Relaxed structures from a DFT study of C on Sb's site at the Sb core of the 30° Shockley partial in GaSb (F-43m)

They can include metastable forms and reference structures, such as a clean host or a free molecule. Learned potentials proposed many of the starting structures, and made any amorphous part.

The defect in the dipole's cell (CGa288Sb287, charge -1), relaxed in r2SCAN:
576
Lattice="23.1983 -21.2788 1.0439 21.9976 21.2788 -0.9209 0 0 17.3492" pbc="T T T"
Sb 13.514 10.168 -0.387
Ga 31.076 11.083 -0.309
Sb 18.592 6.625 -0.196
Sb 26.127 6.627 -0.163
Ga 21.104 7.505 -0.161
Ga 28.622 7.513 -0.22
Sb 21.082 10.16 -0.176
Sb 28.595 10.167 -0.224
Ga 16.038 11.045 -0.248
Ga 23.59 11.044 -0.169
Sb 16.072 13.713 -0.219
Ga 26.095 14.585 -0.162
Sb 23.701 3.082 -0.077
Ga 18.649 3.971 -0.122
Ga 26.195 3.973 -0.105
Sb 23.595 13.698 -0.131
Ga 18.596 14.593 -0.143
Sb 26.115 17.234 -0.087
Sb 18.666 17.253 -0.054
Ga 21.191 18.152 -0.026
Sb 21.322 -0.453 0.079
Ga 16.4 0.434 0.105
Ga 23.814 0.428 0.053
Ga 14.044 -3.147 0.295
Ga 29.064 -3.096 0.264
Sb 13.951 -0.498 0.269
Sb 31.693 -7.505 0.433
Sb 34.229 -3.876 0.434
Ga 11.596 -6.768 0.541
Ga 34.212 -6.564 0.535
Sb 9.082 -7.564 0.645
Sb 11.626 -4.146 0.584
Ga 6.599 -3.15 0.758
Ga 36.778 -3.034 0.929
Sb 6.698 -0.492 0.968
Ga 4.27 0.478 1.099
Sb 44.619 -0.46 1.184
Ga 42.14 0.445 1.247
Sb 4.598 3.119 1.311
Sb 36.942 -0.387 1.406
Ga 7.173 3.934 1.408
Sb 7.197 6.609 1.494
Ga 37.319 4.064 1.622
Sb 37.353 6.705 1.659
Ga 9.721 7.494 1.695
Sb 12.261 2.883 1.818
Sb 34.833 3.225 1.826
Ga 32.359 7.573 1.799
Sb 32.341 10.212 1.828
Ga 12.256 11.093 1.752
C 10.375 -0.73 1.87
Ga 14.772 3.874 1.938
Sb 14.769 6.563 1.859
Sb 29.885 6.64 1.937
Sb 17.294 10.145 1.933
Ga 29.944 3.983 2.005
Sb 22.374 6.629 2.015
Ga 17.289 7.474 1.953
Ga 24.878 7.519 2.006
Sb 24.858 10.177 1.993
Ga 19.812 11.035 1.989
Ga 27.36 11.08 1.95
Sb 19.837 13.698 2.029
Sb 27.377 13.741 1.982
Ga 22.35 14.588 2.048
Sb 32.521 -0.433 2.132
Sb 19.932 3.089 2.067
Sb 27.459 3.089 2.066
Ga 22.435 3.973 2.078
Sb 22.408 17.246 2.136
Ga 24.918 18.14 2.115
Sb 25.122 -0.456 2.213
Ga 12.18 0.155 2.209
Ga 27.615 0.434 2.168
Ga 22.78 -17.27 2.349
Sb 17.591 -0.454 2.308
Ga 20.078 0.44 2.252
Sb 20.273 -18.166 2.382
Sb 22.84 -14.614 2.43
Ga 25.354 -13.734 2.444
Ga 22.828 -6.643 2.442
Sb 22.766 -3.989 2.373
Ga 17.738 -3.108 2.402
Ga 25.268 -3.109 2.375
Ga 17.85 -13.704 2.496
Sb 17.852 -11.055 2.523
Sb 25.373 -11.074 2.474
Ga 20.352 -10.176 2.474
Ga 27.89 -10.197 2.521
Sb 20.326 -7.523 2.459
Sb 27.879 -7.535 2.494
Ga 15.311 -6.646 2.542
Sb 15.257 -3.998 2.495
Sb 30.352 -3.98 2.478
Ga 32.863 -3.052 2.53
Ga 10.345 -2.714 2.459
Ga 30.394 -6.641 2.576
Sb 32.942 -11.102 2.686
Ga 12.845 -10.199 2.668
Sb 12.829 -7.556 2.71
Sb 35.479 -7.503 2.739
Ga 8.674 0.183 2.681
Ga 34.814 0.71 2.66
Ga 7.877 -6.607 2.817
Sb 7.944 -3.946 2.857
Ga 38.012 -6.655 2.982
Sb 38.07 -3.992 3.071
Ga 40.62 -3.125 3.167
Sb 3.068 -0.473 3.235
Ga 0.598 0.453 3.294
Sb 40.9 -0.469 3.4
Ga 38.432 0.399 3.504
Sb 8.527 2.884 3.485
Sb 38.543 3.093 3.734
Ga 36.109 7.573 3.85
Ga 10.998 3.879 3.897
Sb 11.005 6.566 3.888
Sb 13.52 10.172 3.947
Ga 33.625 4.176 3.986
Sb 33.588 6.784 3.98
Ga 13.516 7.49 4
Ga 31.092 11.081 4.016
Sb 18.583 6.617 4.138
Ga 28.632 7.529 4.11
Sb 28.6 10.181 4.107
Ga 16.039 11.056 4.089
Sb 16.063 13.724 4.122
Sb 16.113 3.074 4.15
Sb 31.207 3.095 4.158
Ga 18.634 3.959 4.209
Ga 26.198 3.973 4.229
Sb 26.139 6.629 4.17
Ga 21.097 7.502 4.173
Sb 21.085 10.161 4.158
Ga 23.594 11.052 4.164
Sb 23.617 13.71 4.199
Ga 18.587 14.595 4.2
Ga 26.123 14.609 4.165
Sb 26.194 17.265 4.242
Ga 31.274 0.413 4.311
Sb 23.706 3.087 4.256
Sb 18.646 17.254 4.296
Ga 21.168 18.148 4.318
Sb 21.381 -0.452 4.402
Sb 28.802 -0.455 4.393
Ga 16.164 0.427 4.387
Ga 23.868 0.435 4.376
Sb 24.015 -18.163 4.511
Ga 26.544 -17.275 4.528
Ga 21.501 -3.105 4.532
Sb 13.63 -0.492 4.461
Ga 19.029 -17.27 4.571
Sb 19.086 -14.612 4.645
Sb 26.606 -14.615 4.616
Ga 21.588 -13.726 4.608
Sb 21.6 -11.068 4.641
Ga 24.108 -10.187 4.639
Sb 24.088 -7.53 4.621
Ga 26.599 -6.655 4.647
Ga 19.072 -6.643 4.63
Sb 19.01 -3.991 4.566
Sb 26.541 -3.998 4.568
Ga 29.047 -3.101 4.609
Ga 29.135 -13.744 4.682
Sb 29.163 -11.075 4.704
Ga 16.604 -10.174 4.703
Sb 16.578 -7.527 4.694
Sb 11.431 -3.839 4.74
Ga 13.96 -3.117 4.655
Sb 14.115 -11.071 4.8
Ga 31.686 -10.183 4.827
Sb 31.7 -7.504 4.77
Ga 11.508 -6.537 4.808
Sb 34.249 -3.879 4.768
Ga 34.221 -6.567 4.869
Sb 9.069 -7.546 4.968
Sb 7.098 -0.448 5.046
Ga 6.703 -3.088 5.074
Ga 36.822 -3.078 5.245
Ga 34.903 0.703 5.175
Ga 4.547 0.423 5.286
Sb 44.524 -0.462 5.555
Ga 42.046 0.448 5.636
Sb 4.635 3.084 5.617
Ga 7.201 3.891 5.642
Sb 37.19 -0.458 5.69
Sb 7.217 6.583 5.778
Ga 37.345 4.07 5.92
Sb 37.361 6.709 5.995
Ga 9.729 7.483 6.016
Sb 34.876 3.203 6.075
Ga 12.257 11.091 6.088
Sb 12.314 3.014 6.177
Sb 14.795 6.612 6.204
Ga 32.351 7.59 6.18
Sb 32.335 10.228 6.181
Ga 14.829 3.942 6.293
Ga 29.934 3.991 6.304
Sb 22.367 6.621 6.348
Sb 29.878 6.648 6.274
Ga 17.314 7.502 6.293
Ga 24.87 7.503 6.336
Sb 17.309 10.165 6.267
Sb 24.84 10.157 6.329
Ga 19.827 11.046 6.324
Ga 27.339 11.041 6.289
Sb 27.331 13.69 6.326
Sb 32.747 -0.376 6.412
Sb 19.926 3.086 6.397
Sb 27.451 3.091 6.406
Ga 22.43 3.966 6.411
Sb 19.853 13.706 6.359
Ga 22.366 14.597 6.375
Ga 24.944 18.161 6.423
Sb 17.571 -0.454 6.527
Ga 20.066 0.434 6.523
Sb 22.431 17.255 6.457
Sb 25.086 -0.458 6.58
Ga 27.566 0.436 6.552
Sb 20.257 -18.164 6.725
Ga 22.769 -17.269 6.69
Sb 22.76 -3.989 6.717
Ga 17.73 -3.102 6.714
Ga 25.262 -3.111 6.717
Sb 22.833 -14.612 6.77
Ga 17.857 -13.7 6.829
Ga 25.346 -13.724 6.779
Sb 25.373 -11.065 6.81
Ga 20.351 -10.174 6.816
Sb 20.322 -7.522 6.804
Sb 27.889 -7.523 6.83
Ga 22.824 -6.644 6.784
Sb 15.252 -4.006 6.795
Sb 30.376 -3.958 6.809
Ga 12.557 0.399 6.751
Sb 17.852 -11.051 6.864
Ga 12.834 -10.172 6.949
Ga 27.893 -10.187 6.858
Sb 12.806 -7.522 6.926
Ga 15.306 -6.654 6.86
Ga 30.408 -6.625 6.909
Ga 32.892 -3.013 6.851
Sb 32.946 -11.111 7.019
Sb 35.474 -7.505 7.08
Ga 10.326 -3.243 7.111
Ga 7.821 -6.701 7.165
Sb 7.828 -4.065 7.237
Ga 38.005 -6.651 7.333
Sb 38.051 -3.985 7.439
Sb 3.174 -0.451 7.443
Ga 7.936 0.447 7.441
Ga 40.596 -3.114 7.519
Ga 0.684 0.448 7.544
Sb 10.291 -0.665 7.768
Sb 40.78 -0.45 7.8
Ga 38.291 0.489 7.945
Sb 8.409 3.058 7.881
Sb 38.515 3.151 8.086
Sb 10.987 6.569 8.233
Ga 36.101 7.595 8.179
Ga 10.983 3.879 8.269
Ga 33.641 4.017 8.297
Sb 33.622 6.676 8.303
Ga 13.507 7.497 8.342
Sb 13.518 10.176 8.286
Sb 28.59 10.159 8.447
Ga 16.044 11.052 8.425
Ga 31.071 11.078 8.36
Sb 16.159 3.083 8.496
Sb 31.174 3.125 8.483
Ga 18.659 3.98 8.549
Sb 18.6 6.635 8.477
Sb 26.123 6.623 8.51
Ga 21.11 7.51 8.512
Ga 28.619 7.508 8.452
Sb 21.086 10.166 8.498
Ga 23.593 11.047 8.503
Sb 16.076 13.718 8.454
Sb 23.597 13.704 8.541
Ga 18.601 14.598 8.529
Ga 26.097 14.591 8.508
Ga 31.402 0.481 8.555
Sb 23.694 3.081 8.595
Ga 26.19 3.969 8.568
Sb 26.131 17.245 8.585
Sb 18.672 17.257 8.618
Ga 21.2 18.154 8.644
Sb 21.299 -0.452 8.739
Sb 28.907 -0.445 8.691
Ga 16.445 0.443 8.736
Ga 23.798 0.427 8.722
Sb 24.035 -18.168 8.83
Ga 26.562 -17.28 8.836
Sb 14.004 -0.479 8.831
Ga 19.026 -17.266 8.916
Sb 26.615 -14.621 8.934
Ga 21.586 -13.725 8.948
Sb 18.983 -3.982 8.899
Sb 26.552 -3.988 8.902
Ga 21.479 -3.102 8.867
Ga 29.063 -3.095 8.939
Sb 19.082 -14.608 8.986
Ga 29.149 -13.77 8.987
Sb 21.604 -11.067 8.978
Sb 29.168 -11.093 9.027
Ga 16.587 -10.174 9.04
Ga 24.111 -10.184 8.977
Sb 16.552 -7.524 9.032
Sb 24.096 -7.526 8.957
Ga 19.048 -6.636 8.966
Ga 26.608 -6.647 8.981
Ga 14.03 -3.14 8.982
Sb 14.079 -11.028 9.127
Sb 31.694 -7.509 9.107
Sb 34.23 -3.877 9.108
Ga 31.686 -10.19 9.159
Ga 11.608 -6.808 9.176
Ga 34.213 -6.566 9.209
Sb 11.619 -4.199 9.178
Sb 9.077 -7.571 9.309
Ga 6.622 -3.131 9.43
Ga 36.779 -3.035 9.604
Sb 6.668 -0.454 9.587
Ga 4.234 0.467 9.715
Sb 44.64 -0.458 9.849
Ga 42.156 0.443 9.917
Sb 4.58 3.111 9.976
Ga 7.135 3.978 10.033
Sb 36.945 -0.388 10.084
Sb 7.187 6.64 10.148
Ga 37.317 4.072 10.296
Sb 37.348 6.715 10.332
Ga 9.723 7.489 10.366
Ga 12.258 11.094 10.428
Sb 12.357 3.036 10.512
Sb 34.833 3.227 10.5
Sb 14.808 6.631 10.538
Ga 32.358 7.573 10.473
Sb 32.338 10.212 10.5
Ga 14.858 3.97 10.625
Sb 29.883 6.639 10.611
Ga 17.324 7.514 10.631
Sb 17.311 10.175 10.609
Ga 27.34 11.041 10.626
Sb 10.371 -0.669 10.681
Sb 19.929 3.088 10.744
Sb 27.455 3.088 10.74
Ga 29.942 3.982 10.679
Sb 22.368 6.622 10.691
Ga 24.87 7.504 10.681
Sb 24.841 10.158 10.669
Ga 19.827 11.053 10.664
Sb 19.846 13.712 10.703
Sb 27.335 13.691 10.658
Ga 22.357 14.597 10.722
Sb 32.523 -0.433 10.806
Ga 27.606 0.433 10.842
Ga 22.431 3.967 10.754
Sb 22.416 17.255 10.81
Ga 24.927 18.15 10.786
Sb 25.109 -0.456 10.885
Ga 20.071 0.438 10.924
Ga 22.784 -17.273 11.016
Sb 22.761 -3.987 11.043
Ga 25.265 -3.109 11.048
Sb 17.581 -0.448 10.979
Ga 12.738 0.43 10.964
Sb 20.277 -18.168 11.053
Sb 22.843 -14.616 11.101
Ga 25.357 -13.736 11.11
Sb 25.374 -11.075 11.145
Ga 20.349 -10.174 11.148
Sb 20.321 -7.52 11.13
Ga 22.825 -6.642 11.114
Ga 17.739 -3.1 11.075
Ga 17.849 -13.704 11.169
Sb 17.849 -11.054 11.195
Ga 27.893 -10.202 11.185
Sb 27.881 -7.538 11.164
Ga 15.304 -6.649 11.217
Ga 30.395 -6.642 11.248
Sb 15.257 -3.997 11.166
Sb 30.352 -3.98 11.151
Ga 32.863 -3.052 11.204
Ga 12.841 -10.192 11.344
Ga 10.343 -3.252 11.3
Ga 34.815 0.711 11.333
Sb 32.945 -11.106 11.36
Sb 12.819 -7.548 11.384
Sb 35.481 -7.503 11.414
Ga 7.829 -6.708 11.498
Sb 7.848 -4.069 11.551
Ga 38.015 -6.654 11.656
Sb 38.073 -3.99 11.745
Ga 8.121 0.448 11.66
Ga 40.624 -3.124 11.84
Sb 3.093 -0.463 11.908
Ga 0.614 0.448 11.966
Sb 40.912 -0.468 12.074
Ga 38.441 0.4 12.177
Sb 8.434 3.064 12.195
Sb 38.545 3.095 12.404
Ga 36.106 7.581 12.526
Ga 11 3.865 12.612
Sb 10.995 6.561 12.571
Sb 13.517 10.174 12.626
Ga 33.625 4.177 12.661
Sb 33.587 6.786 12.655
Ga 13.512 7.492 12.682
Ga 31.094 11.063 12.695
Sb 16.134 3.083 12.841
Sb 31.206 3.096 12.832
Sb 18.59 6.625 12.817
Sb 26.136 6.625 12.846
Ga 28.631 7.521 12.787
Sb 21.085 10.163 12.835
Sb 28.598 10.172 12.784
Ga 23.593 11.049 12.842
Ga 16.039 11.058 12.766
Sb 16.063 13.726 12.799
Ga 26.115 14.597 12.848
Sb 23.704 3.084 12.933
Ga 18.649 3.967 12.894
Ga 26.196 3.969 12.905
Ga 21.102 7.505 12.852
Sb 23.609 13.708 12.878
Ga 18.589 14.597 12.876
Sb 26.173 17.256 12.925
Ga 31.273 0.413 12.983
Sb 18.647 17.256 12.971
Ga 21.169 18.152 12.992
Sb 21.368 -0.452 13.083
Sb 28.8 -0.455 13.064
Ga 16.249 0.437 13.126
Ga 23.858 0.432 13.053
Sb 24.011 -18.165 13.183
Ga 19.034 -17.271 13.243
Ga 26.534 -17.271 13.197
Sb 19.013 -3.99 13.237
Sb 26.54 -4.001 13.24
Ga 21.503 -3.104 13.205
Sb 19.088 -14.613 13.317
Sb 26.603 -14.613 13.287
Ga 21.591 -13.727 13.28
Sb 21.601 -11.069 13.312
Ga 24.11 -10.189 13.311
Sb 24.087 -7.531 13.292
Ga 26.601 -6.66 13.319
Ga 19.07 -6.642 13.304
Ga 13.996 -3.108 13.331
Ga 29.046 -3.101 13.282
Sb 13.736 -0.464 13.285
Ga 29.127 -13.732 13.35
Sb 29.161 -11.067 13.375
Ga 16.602 -10.176 13.377
Sb 16.577 -7.53 13.367
Sb 31.7 -7.503 13.443
Sb 34.251 -3.878 13.442
Sb 14.109 -11.061 13.481
Ga 31.687 -10.182 13.499
Ga 11.533 -6.599 13.546
Ga 34.222 -6.566 13.543
Sb 11.498 -3.921 13.584
Sb 9.073 -7.569 13.651
Ga 6.692 -3.151 13.777
Ga 34.904 0.704 13.848
Ga 36.823 -3.077 13.919
Sb 6.996 -0.492 13.908
Ga 4.484 0.436 14.032
Sb 44.543 -0.46 14.237
Ga 42.06 0.447 14.313
Sb 4.607 3.101 14.303
Sb 37.192 -0.457 14.361
Ga 7.141 3.976 14.359
Sb 7.195 6.639 14.475
Ga 37.347 4.069 14.592
Sb 34.877 3.203 14.749
Sb 37.363 6.708 14.667
Ga 9.726 7.494 14.697
Ga 12.257 11.094 14.767
Sb 12.287 2.986 14.892
Sb 14.784 6.598 14.883
Ga 32.352 7.587 14.859
Sb 17.304 10.159 14.944
Sb 32.338 10.224 14.864
Ga 14.814 3.923 14.974
Ga 29.935 3.99 14.98
Sb 22.369 6.621 15.026
Sb 29.879 6.646 14.952
Ga 17.305 7.494 14.969
Ga 24.871 7.503 15.014
Sb 24.841 10.156 15.006
Ga 19.822 11.042 15.001
Ga 27.34 11.039 14.966
Sb 19.849 13.703 15.036
Sb 27.333 13.687 15.005
Sb 32.747 -0.375 15.084
Sb 19.932 3.085 15.081
Sb 27.452 3.09 15.082
Ga 22.434 3.966 15.091
Ga 22.361 14.595 15.055
Sb 22.421 17.253 15.134
Ga 24.931 18.159 15.11
Ga 20.082 0.434 15.227
Ga 27.567 0.434 15.225
Sb 17.594 -0.46 15.265
Sb 25.087 -0.46 15.253
Sb 20.259 -18.165 15.4
Ga 22.771 -17.27 15.367
Sb 22.835 -14.612 15.445
Sb 22.761 -3.991 15.39
Ga 17.751 -3.11 15.396
Ga 25.263 -3.113 15.39
Ga 17.859 -13.701 15.501
Ga 25.348 -13.724 15.457
Sb 17.854 -11.053 15.537
Sb 25.374 -11.065 15.485
Ga 20.353 -10.176 15.488
Ga 27.894 -10.19 15.538
Sb 20.324 -7.523 15.476
Sb 27.889 -7.526 15.506
Ga 15.317 -6.659 15.539
Ga 22.826 -6.645 15.457
Sb 15.277 -4.013 15.472
Sb 30.375 -3.958 15.482
Ga 32.891 -3.013 15.525
Ga 30.407 -6.625 15.582
Ga 12.503 0.381 15.577
Sb 32.944 -11.103 15.695
Ga 12.839 -10.182 15.65
Sb 12.822 -7.535 15.66
Sb 35.474 -7.503 15.757
Ga 7.829 -6.716 15.844
Sb 7.837 -4.083 15.936
Ga 10.312 -3.184 15.908
Ga 38.005 -6.65 16.009
Sb 38.05 -3.984 16.114
Ga 40.596 -3.114 16.194
Sb 3.168 -0.453 16.183
Ga 0.681 0.448 16.249
Ga 7.967 0.456 16.234
Sb 40.78 -0.45 16.472
Sb 8.383 3.082 16.547
Ga 38.291 0.488 16.616
Sb 38.515 3.149 16.759
Sb 10.267 -0.662 16.871
Sb 10.975 6.572 16.909
Ga 36.107 7.581 16.857
Ga 10.954 3.884 16.973
Ga 33.642 4.014 16.972
Sb 33.625 6.673 16.98
Ga 13.496 7.486 17.021
Ga 31.403 0.479 17.229
Sb 16.146 3.068 17.174
Sb 31.174 3.124 17.158
Sb 28.908 -0.446 17.364
Sb 24.029 -18.165 17.515
Ga 26.553 -17.275 17.53
Ga 21.488 -3.105 17.546
Ga 19.026 -17.266 17.591
Sb 26.611 -14.617 17.618
Ga 21.586 -13.725 17.623
Sb 24.097 -7.527 17.631
Ga 19.057 -6.641 17.643
Sb 18.995 -3.988 17.582
Sb 26.553 -3.989 17.577
Sb 19.082 -14.608 17.66
Ga 29.144 -13.762 17.698
Sb 21.605 -11.067 17.653
Sb 29.165 -11.087 17.718
Ga 16.592 -10.177 17.716
Ga 24.113 -10.185 17.653
Sb 16.562 -7.527 17.711
Ga 26.608 -6.648 17.657
Sb 14.09 -11.047 17.812
Ga 31.684 -10.185 17.837
